Calculated properties

Within a mean-field microkinetic model on rev-vdW-DF2 (worse than guessing on published processes), thermal ALD of TiSi₂ onto the (131) surface of C54 TiSi₂ (a < b < c axis convention), Si/Ti-terminated, from Ti[N(CH₃)₂]4 and then SiH₃CH₃ (doses: 10 Pa for 2 s then 100 Pa for 10 s, with 5 s purges) (remark: this model missed its lab check; the model has no sink for the precursor's carbon, so any that stays limits growth; saturation is unsure, as dense layers rebuild the surface; no growth of TiSi2, with solid C favoured; that may be false, as this functional puts deposition too far uphill) is found to have a net per-cycle Si growth at 100 °C of 0.00 atoms/nm², a net per-cycle Ti growth at 100 °C of 0.00 atoms/nm², a net per-cycle Si growth at 200 °C of 0.00 atoms/nm², a net per-cycle Ti growth at 200 °C of 0.00 atoms/nm², a net per-cycle Si growth at 300 °C of 0.00 atoms/nm² and a net per-cycle Ti growth at 300 °C of 0.00 atoms/nm².